Computed values

We ran HSE06 hybrid DFT on germanium replacing hafnium in HfZrO4 in Pc, No. 7 (polar orthorhombic phase, Hf and Zr in alternate (001) planes, charge +1, spin 1/2, about C1 symmetry, nucleus: Zr with 7 O at 2.01 to 2.39 Å, 2.39 Å from the atom with the most spin) (remark: the isotropic part lacks core polarization) and found that its axial ⁹¹Zr hyperfine coupling b (A∥ = a + 2b) is -0.42 MHz.
When nitrogen replacing oxygen in baddeleyite (ZrO2) (charge +2, spin 1/2, on the O site with 3 Zr at a mean 2.09 Å, about C1 symmetry, nucleus: Zr with 7 O at 2.07 to 2.30 Å, 3.13 Å from the atom with the most spin) is calculated with r2SCAN on HSE06 geometries (remark: the isotropic part lacks core polarization; in a test radical the isotropic part was over 25% off the all-electron value), the axial ⁹¹Zr hyperfine coupling b (A∥ = a + 2b) is -1.84 MHz.